Computed values

## HfSiC2 in P63mc
PBEsol results
lowest zone-center optical phonon frequency (negative if imaginary): 45.75 cm-1

## elpasolite CLYC, at 6 GPa
PBE results
lowest zone-center optical phonon frequency (negative if imaginary): 55.75 cm-1
⟨ε$_{∞}$⟩: 3.269

## AgCu2Sn in Amm2, +1% biaxial strain in the (100) plane
r2SCAN results
theoretical band gap: 0.00 eV

## SrCaTiMnO6 in Pmmm
PBEsol results
cell volume per atom: 11.0 Å^3/atom

## FePd in P$\bar{6}$m2, #187
EAM (force field) results
remark: without LO-TO splitting
highest-frequency Γ mode without LO–TO splitting: 240 cm-1

## NiCo$_{2}$Si$_{6}$ in Immm, #71
PW91 results
cell volume per atom: 13.1 Å^3/atom

## Si$_{2}$Ge$_{2}$SSe$_{7}$ in Cm, #8
rev-vdW-DF2 results
cell volume per atom: 22.0 Å^3/atom

## NbVTl$_{6}$O$_{8}$ in Amm2, #38, +0.8% biaxial strain in the (001) plane
PBE results
longest Tl bond length in the first coordination shell: 2.926 Å
(001) out-of-plane strain: -1.184 %

## VLa$_{3}$O$_{6}$ in Cmc2$_{1}$, #36
PBE+U results
cell length a: 9.466 Å
cell length b: 11.90 Å
cell parameter along the c axis: 5.775 Å

## RbLaTa2O7 in P4/mmm, +1% biaxial strain in the (110) plane
PBEsol results
cell volume per atom: 15.5 Å^3/atom

## HfZrSe4, sheet, +2% biaxial strain in its plane
r2SCAN results
electron affinity: 5.05 eV

## RbCsI$_{2}$ in P$\bar{3}$m1, #164
r2SCAN results
remark: without LO-TO splitting
highest-frequency Γ mode without LO–TO splitting: 81 cm-1

## Cd2SeS, sheet
LDA results
VBM depth below vacuum: 5.22 eV

## GdNaSSe in R3m, #160, -1.5% biaxial strain in the (0001) plane
PBEsol results
largest atomic spin magnetic moment: 6.775 μ_B
energy difference ΔE with respect to the unstrained lattice: 3.716 meV atom⁻¹
mean in-plane stress σ$_{∥}$ (positive = tensile): -1.610 GPa

## zinc aluminate spinel, +2.4% biaxial strain in the (001) plane
rSCAN results
remark: doubtful
hole effective mass (harmonic mean over directions): 1.203 m₀

## ZrHf$_{3}$Se$_{8}$ in C2/m, #12
HSE06@PBE results
remark: doubtful: the step to a band edge, which was taken from another method's bands, may not hold here
theoretical band gap: 0.94 eV